Calculated properties

Formula	Symmetry	Functional	min. optical phonon freq. at Γ (imag. as negative) [cm^-1]
Sn5Ge4C3	P3m1	PET-OMAD-S (machine-learned potential)	-30.54